Simulation summary

monoclinic zirconium dioxide, Ba-for-Zr substitution (Ba_Zr), net spin 1 μB at charge +1 and 0 μB at charge 0 by HSE06 (remark: the same atoms are lower as another defect; the host also self-traps holes; from an extrapolated curve; such barriers missed their lab check, and real ones can be far lower) => classical activation energy for hole capture at charge 0, from the CC diagram 0.04 eV, Marcus activation energy for hole capture by the defect in charge state 0 0.06 eV
β-Ga2O3 (space group C2/m), Zn on Ga's site, on the Ga site with 4 O neighbours at a mean 1.84 Å, net spin 2 μB at charge +1 and 1 μB at charge 0, in a metastable form at charge 0 by r2SCAN (remark: one charge would lose its carrier to a band; the host also self-traps holes; from an extrapolated curve; such barriers missed their lab check, and real ones can be far lower) => classical activation energy for hole capture at charge 0, from the CC diagram 0.16 eV, Marcus activation energy for hole capture by the defect in charge state 0 0.18 eV
wurtzite AlN (space group P63mc), Tc on Al's site, net spin 0 μB at charge 0 and 1 μB at charge -1, in a metastable form at charge -1 by DD-r2SCAN (remark: a lower electronic state was found; from an extrapolated curve; such barriers missed their lab check, and real ones can be far lower) => ΔE_b for electron capture, q = 0 (classical, from potential energy curves along the configuration coordinate) 0.43 eV
hexagonal La2O3 (space group P-3m1), C on O's site, net spin 1 μB at charge -1 and 0 μB at charge -2 by HSE06 (remark: such barriers missed their lab check, and real ones can be far lower) => ΔE_b for electron capture, q = -1 (classical, from potential energy curves along the configuration coordinate) 0.28 eV, Marcus barrier for electron capture in charge state -1 0.27 eV
HZO (space group Pc), Au-for-Hf substitution (Au_Hf), net spin 1 μB at charge -2 and 0 μB at charge -3 by r2SCAN (remark: it has rearranged away from the named sites; one vibration describes it poorly; the host also self-traps holes; such barriers missed their lab check, and real ones can be far lower) => classical activation energy for hole capture at charge -3, from the CC diagram 0.67 eV, Marcus activation energy for hole capture by the defect in charge state -3 0.25 eV
hafnia (space group Pca2_1), O interstitial (O_i), net spin 0 μB at charge 0 and 1 μB at charge -1 by HSE06 (remark: a lower electronic state was found; one charge is never the lowest (negative U); such barriers missed their lab check, and real ones can be far lower) => classical activation energy for hole capture at charge -1, from the CC diagram 0.00 eV
rutile (titanium dioxide), Re-for-Ti substitution (Re_Ti), net spin 2 μB at charge +1 and 3 μB at charge 0, in a metastable form at charge +1 by r2SCAN (remark: depends on the cell's size; such barriers missed their lab check, and real ones can be far lower) => ΔE_b for electron capture, q = +1 (classical, from potential energy curves along the configuration coordinate) 0.00 eV, Marcus barrier for electron capture in charge state +1 0.00 eV
zinc blende gallium antimonide, O-for-Sb substitution (O_Sb), net spin 1 μB at charge 0 and 0 μB at charge -1, in a metastable form at charge -1 by HSE06 (remark: one charge is never the lowest (negative U); such barriers missed their lab check, and real ones can be far lower) => ΔE_b for electron capture, q = 0 (classical, from potential energy curves along the configuration coordinate) 0.00 eV, Marcus barrier for electron capture in charge state 0 0.00 eV, Marcus activation energy for hole capture by the defect in charge state -1 0.04 eV
alpha-quartz SiO2 (space group P3221), Tc on Si's site, net spin 3 μB at charge 0 and 4 μB at charge -1 by HISS (remark: from an extrapolated curve; such barriers missed their lab check, and real ones can be far lower) => ΔE_b for electron capture, q = 0 (classical, from potential energy curves along the configuration coordinate) 1.03 eV
diamond cubic Si (space group Fd-3m), Sb on Si's site next to Zn on Si's site, net spin 1 μB at charge 0 and 0 μB at charge -1 by HSE06 (remark: the carrier changes its orbital on the way; from an extrapolated curve; such barriers missed their lab check, and real ones can be far lower) => ΔE_b for electron capture, q = 0 (classical, from potential energy curves along the configuration coordinate) 0.71 eV
tetragonal STO, Co-for-Ti substitution (Co_Ti), net spin 1 μB at charge 0 and 2 μB at charge -1, in a metastable form at charge -1 by HSE06 (remark: the spin is unsure; a lower electronic state was found; depends on the cell's size; may include a distortion of the host itself; such barriers missed their lab check, and real ones can be far lower) => ΔE_b for electron capture, q = 0 (classical, from potential energy curves along the configuration coordinate) 0.30 eV, Marcus barrier for electron capture in charge state 0 0.27 eV, classical activation energy for hole capture at charge -1, from the CC diagram 0.00 eV, Marcus activation energy for hole capture by the defect in charge state -1 0.00 eV
IGZO (space group P2/m), Mg–F complex (Mg_Zn–F_i), with its cations ordered, net spin 1 μB at charge 0 and 0 μB at charge -1 by DD-r2SCAN (remark: the same atoms are lower as another defect; the carrier changes its orbital on the way; such barriers missed their lab check, and real ones can be far lower) => ΔE_b for electron capture, q = 0 (classical, from potential energy curves along the configuration coordinate) 0.08 eV, Marcus barrier for electron capture in charge state 0 0.15 eV, Marcus activation energy for hole capture by the defect in charge state -1 0.00 eV
wurtzite GaN (space group P63mc), Mn on Ga's site next to Sn on Ga's site, net spin 3 μB at charge +2 and 4 μB at charge +1 by DD-r2SCAN (remark: the pair isn't bound at some charges; from an extrapolated curve; such barriers missed their lab check, and real ones can be far lower) => ΔE_b for electron capture, q = +2 (classical, from potential energy curves along the configuration coordinate) 1.95 eV, classical activation energy for hole capture at charge +1, from the CC diagram 0.00 eV
wurtzite zinc oxide (space group P6_3mc), F–vacancy complex (F_O–V_Zn), net spin 2 μB at charge +1 and 1 μB at charge 0 by HISS (remark: from an extrapolated curve; such barriers missed their lab check, and real ones can be far lower) => ΔE_b for electron capture, q = +1 (classical, from potential energy curves along the configuration coordinate) 0.43 eV
periclase (magnesium oxide), Tc-for-Mg substitution (Tc_Mg), net spin 1 μB at charge 0 and 0 μB at charge -1 by r2SCAN (remark: the carrier changes its orbital on the way; from an extrapolated curve; such barriers missed their lab check, and real ones can be far lower) => classical activation energy for hole capture at charge -1, from the CC diagram 2.34 eV
hafnium silicate (space group I4_1/amd), Fe-for-Hf substitution (Fe_Hf), net spin 5 μB at charge -1 and 4 μB at charge -2 by HISS (remark: such barriers missed their lab check, and real ones can be far lower) => ΔE_b for electron capture, q = -1 (classical, from potential energy curves along the configuration coordinate) 2.27 eV, Marcus barrier for electron capture in charge state -1 2.11 eV
4H-silicon carbide, Sc–C complex (Sc_Si–C_i), on the quasi-cubic site of Si, net spin 0 μB at charge -1 and 1 μB at charge -2 by HSE06 (remark: such barriers missed their lab check, and real ones can be far lower) => ΔE_b for electron capture, q = -1 (classical, from potential energy curves along the configuration coordinate) 0.00 eV, Marcus barrier for electron capture in charge state -1 0.00 eV
cubic indium(III) oxide, Ru-for-In substitution (Ru_In), on the In site with 6 O neighbours at a mean 2.18 Å, net spin 3 μB at charge +2 and 2 μB at charge +1 by DD-r2SCAN (remark: the host also self-traps holes; such barriers missed their lab check, and real ones can be far lower) => classical activation energy for hole capture at charge +1, from the CC diagram 0.38 eV, Marcus activation energy for hole capture by the defect in charge state +1 0.35 eV
rhombohedral LaAlO3 (space group R-3c), Sr on La's site, net spin 2 μB at charge +1 and 1 μB at charge 0 by HISS (remark: from an extrapolated curve; such barriers missed their lab check, and real ones can be far lower) => classical activation energy for hole capture at charge 0, from the CC diagram 0.11 eV, Marcus activation energy for hole capture by the defect in charge state 0 0.12 eV
diamond-cubic germanium, C–C complex (C_Ge–C_Ge), net spin 1 μB at charge -1 and 0 μB at charge -2 by HSE06 (remark: the spin is unsure; the pair isn't bound at some charges; such barriers missed their lab check, and real ones can be far lower) => ΔE_b for electron capture, q = -1 (classical, from potential energy curves along the configuration coordinate) 0.00 eV, Marcus barrier for electron capture in charge state -1 0.00 eV, Marcus activation energy for hole capture by the defect in charge state -2 0.52 eV
α-aluminum oxide (space group R-3c), Hg-for-Al substitution (Hg_Al), net spin 0 μB at charge -1 and 1 μB at charge -2 by HSE06 (remark: such barriers missed their lab check, and real ones can be far lower) => ΔE_b for electron capture, q = -1 (classical, from potential energy curves along the configuration coordinate) 0.06 eV, Marcus barrier for electron capture in charge state -1 0.06 eV
zinc-blende ZnS (space group F-43m), P on S's site, net spin 0 μB at charge +1 and 1 μB at charge 0 by HISS (remark: a lower electronic state was found; one vibration describes it poorly; from an extrapolated curve; such barriers missed their lab check, and real ones can be far lower) => ΔE_b for electron capture, q = +1 (classical, from potential energy curves along the configuration coordinate) 0.01 eV
cassiterite (tin dioxide), Ni-for-Sn substitution (Ni_Sn), net spin 0 μB at charge 0 and 1 μB at charge -1, in a metastable form at charge -1 by HISS (remark: a lower electronic state was found; from an extrapolated curve; such barriers missed their lab check, and real ones can be far lower) => ΔE_b for electron capture, q = 0 (classical, from potential energy curves along the configuration coordinate) 0.50 eV
cubic boron arsenide (space group F-43m), As-on-B antisite (As_B), net spin 1 μB at charge +1 and 0 μB at charge 0 by HSE06 (remark: from an extrapolated curve; such barriers missed their lab check, and real ones can be far lower) => ΔE_b for electron capture, q = +1 (classical, from potential energy curves along the configuration coordinate) 1.91 eV
boron nitride (space group F-43m), B interstitial (B_i), net spin 1 μB at charge 0 and 0 μB at charge -1 by HSE06 (remark: such barriers missed their lab check, and real ones can be far lower) => ΔE_b for electron capture, q = 0 (classical, from potential energy curves along the configuration coordinate) 0.36 eV, Marcus barrier for electron capture in charge state 0 0.33 eV
rutile GeO2 (space group P42/mnm), Tc on Ge's site, net spin 2 μB at charge +1 and 3 μB at charge 0 by HISS (remark: from an extrapolated curve; such barriers missed their lab check, and real ones can be far lower) => classical activation energy for hole capture at charge 0, from the CC diagram 0.10 eV
zinc-blende GaP (space group F-43m), Ge on P's site, net spin 1 μB at charge 0 and 0 μB at charge -1 by r2SCAN (remark: depends on the cell's size; from an extrapolated curve; such barriers missed their lab check, and real ones can be far lower) => ΔE_b for electron capture, q = 0 (classical, from potential energy curves along the configuration coordinate) 2.42 eV, classical activation energy for hole capture at charge -1, from the CC diagram 0.04 eV
cubic yttria (space group Ia-3), Co-for-Y substitution (Co_Y), on the Y site with 6 O neighbours at a mean 2.28 Å, net spin 4 μB at charge 0 and 3 μB at charge -1 by HSE06 (remark: the carrier changes its orbital on the way; a real capture probably passes through an excited state; the host also self-traps holes; from an extrapolated curve; such barriers missed their lab check, and real ones can be far lower) => classical activation energy for hole capture at charge -1, from the CC diagram 0.19 eV
cubic diamond (carbon), substitutional Cl atom (Cl_C), net spin 2 μB at charge +1 and 3 μB at charge 0 by DD-r2SCAN (remark: the spin is unsure; from an extrapolated curve; such barriers missed their lab check, and real ones can be far lower) => ΔE_b for electron capture, q = +1 (classical, from potential energy curves along the configuration coordinate) 1.44 eV
zinc blende indium phosphide, Ta-for-In substitution (Ta_In), net spin 1 μB at charge +1 and 2 μB at charge 0 by HISS (remark: from an extrapolated curve; such barriers missed their lab check, and real ones can be far lower) => classical activation energy for hole capture at charge 0, from the CC diagram 1.46 eV
zinc-blende GaAs (space group F-43m), Ga on As's site next to interstitial H, net spin 1 μB at charge 0 and 0 μB at charge -1 by DD-r2SCAN (remark: such barriers missed their lab check, and real ones can be far lower) => ΔE_b for electron capture, q = 0 (classical, from potential energy curves along the configuration coordinate) 0.32 eV, Marcus barrier for electron capture in charge state 0 0.56 eV, Marcus activation energy for hole capture by the defect in charge state -1 0.08 eV